Computed values

Crystal  Symmetry  Case  Functional  Theoretical electronic band gap [eV]
NbTa3V  #12  (100) face, film thickness 19.8 Å  HSE12s  0.00